Calculated properties

crystal, symmetry, method, remark, total magnetic moment per atom [μB per atom]
rhombohedral Ca2GaSbO6, R3, r2SCAN+rVV10, -, 0.00
trigonal LuCdAsSe, P3m1, r2SCAN+rVV10, -, 0.00
orthorhombic Rb2CaSnO4, Pbcn, r2SCAN+rVV10, -, 0.00
monoclinic Na2Ti2O5 (sodium dititanate), C2/m, HSE, -, 0.00
monoclinic Li2HgSiTe2S2, C2, r²SCAN, -, 0.00
monoclinic Y7As3Se6, C2/m, r2SCAN+rVV10, -, 0.00
rhombohedral In15Se14, R-3, r2SCAN+rVV10, -, 0.00
monoclinic ordered Cd0.5Zn0.5GeO3, C2/c, r²SCAN, -, 0.00
orthorhombic NaAlHfO4, Pnma, HSE, -, 0.00
monoclinic KFeAs2O7, P2_1/c, r2SCAN+U, -, 0.00
Cu3Bi2S2, I213, r2SCAN+rVV10, -, 0.00
monoclinic Li4Ca2MgSi2N6, C2/m, HSEsol, -, 0.00
monoclinic V2GeAs3, Cm, r²SCAN, -, 0.00
tetragonal BaCaZn, P4/nmm, r²SCAN, the magnetic order is undecided, 0.02
InSb2Se3S3, P-3m1, r2SCAN+rVV10, -, 0.00
orthorhombic Mg5Sc2O8, Immm, r²SCAN, -, 0.00